{"formula": "r-BN", "sg": "R3m", "case": "at 4.5 GPa", "observed": "BN (hexagonal, P63/mmc) at ambient pressure: exciton binding energy 150 meV (approximate); BN (zinc blende, F-43m) at ambient pressure: refractive index 2.1 (300 K, infrared)", "xc": "HSE06+BSE", "binding energy of the lowest direct exciton [eV]": 0.728, "energy of the lowest bright exciton [eV]": 5.330, "refractive index at 589 nm with excitons": 2.260}
{"formula": "ordered NaLaSe0.5S1.5", "sg": "Cm", "xc": "DFT (PBEsol)", "static dielectric constant": 15}
{"formula": "MgZnS2", "sg": "P-4m2", "xc": "CAM-B3LYP", "remark": "doubtful: it includes the strain energy of another functional's geometry", "energy relative to the R3m structure [meV/atom]": 3.71}
{"formula": "ordered Ba0.5Sr0.5CaSi", "sg": "Pmn21", "xc": "r2SCAN meta-GGA", "volume [Å³ per atom]": 32}
{"formula": "Cu3Sc3SiSe8", "sg": "P-4", "case": "-3.6% biaxial strain in the (001) plane, other dimensions held", "xc": "r2SCAN+SOC", "energy relative to the unstrained cell [meV/atom]": 21.75, "mean in-plane stress, positive in tension [GPa]": -4.235}
{"formula": "Hf2MoRu", "sg": "P4/mmm", "xc": "rSCAN", "density of states within about 0.2 eV of the Fermi level [states/eV per atom]": 0.809, "mean Fermi velocity [10⁵ m/s]": 5.116}
{"formula": "ordered PbZn2S2.5Se0.5", "sg": "R3m", "case": "in the Hg2Zn4S5Se lattice", "xc": "DFT (PBEsol)", "lowest optical phonon at the zone centre (negative if imaginary) [cm⁻¹]": -46.31}
{"formula": "Sc2SnSb", "sg": "R-3m", "xc": "SevenNet-0 (machine-learned potential)", "remark": "doubtful: it relaxed to a cell whose proportions differ from the given one's by over 8%", "bulk modulus [GPa]": 61}
{"formula": "TiTaNi", "sg": "Fmmm", "xc": "SevenNet-l3i5 (machine-learned potential)", "lowest optical phonon at the zone centre (negative if imaginary) [cm⁻¹]": 82.84}
{"formula": "SrTiSb", "sg": "I4/mmm", "case": "+1% biaxial strain in the (110) plane, other dimensions held", "xc": "HSE06 hybrid DFT", "density of states within about 0.2 eV of the Fermi level [states/eV per atom]": 0.609, "energy relative to the unstrained cell [meV/atom]": 1.876, "mean in-plane stress, positive in tension [GPa]": 1.031}
{"formula": "ordered MgTe0.25Se0.75", "sg": "P-43m", "xc": "HSE06 hybrid DFT", "remark": "doubtful: it includes the strain energy of another functional's geometry", "energy of mixing from MgTe and MgSe in the F-43m structure [meV/atom]": 17.78}
{"formula": "CaMg2H6", "sg": "P4/mmm", "case": "ε_biax = +1.6% in the (110) plane", "xc": "DD-RSH-CAM", "calculated band gap [eV]": 4.6}
{"formula": "Nb5Ag", "sg": "Cmmm", "case": "under uniaxial strain of +3% in the [100] direction", "xc": "HSEsol", "volume [Å³ per atom]": 17}
{"formula": "K3VS2Se2", "sg": "Cmm2", "xc": "DFT (PBEsol)", "bulk modulus [GPa]": 7}
{"formula": "SrCa3Cu", "sg": "Pm-3m", "xc": "LDA+SOC", "calculated band gap [eV]": 0.0}
{"formula": "ordered Hf2In0.5Ga0.5", "sg": "C2/m", "xc": "DFT-LDA", "density of states within about 0.2 eV of the Fermi level [states/eV per atom]": 0.622}
{"formula": "InGa3Sb4", "sg": "Pm", "xc": "DFT (PBEsol)", "shear modulus (Hill average) [GPa]": 26.36, "Young's modulus (Hill average) [GPa]": 66.94, "Poisson's ratio (Hill average)": 0.270, "Vickers hardness (empirical estimate) [GPa]": 3.981, "longitudinal speed of sound in a polycrystal [km/s]": 3.858, "transverse speed of sound in a polycrystal [km/s]": 2.167}
{"formula": "Cu2SiSe3", "sg": "Cmc21", "xc": "DFT (PBEsol)", "elastic Debye temperature [K]": 293.6}
{"formula": "ordered Al0.5In0.5AgO2", "sg": "P-3m1", "xc": "DFT (PBEsol)", "lowest optical phonon at the zone centre (negative if imaginary) [cm⁻¹]": 34.42, "mean electronic relative permittivity": 5.934, "lattice thermal conductivity along the c axis at 300 K [W/(m K)]": 17.73, "long-wavelength refractive index (mean over directions)": 2.436}
{"formula": "Ni7Ge", "sg": "Fm-3m", "case": "+3.6% biaxial strain in the (001) plane", "xc": "HSE12", "remark": "doubtful", "lowest optical phonon at the zone centre (negative if imaginary) [cm⁻¹]": 110.0}
{"formula": "Cu2Ge", "sg": "P-62m", "xc": "WC", "density of states within about 0.2 eV of the Fermi level [states/eV per atom]": 0.300}
{"formula": "FrCdICl2", "sg": "P4/mmm", "xc": "r2SCAN meta-GGA", "remark": "doubtful: the cell and its end members may not have kept one structure", "energy of mixing from FrCdCl3 and FrCdI3 in the Pm-3m structure [meV/atom]": 42.23}
{"formula": "TaNb2C3", "sg": "P4/nmm", "xc": "DFT-LDA", "density of states within about 0.4 eV of the Fermi level [states/eV per atom]": 0.340}
{"formula": "HgPb3S2Se2", "sg": "Pmm2", "xc": "rSCAN", "volume [Å³ per atom]": 27}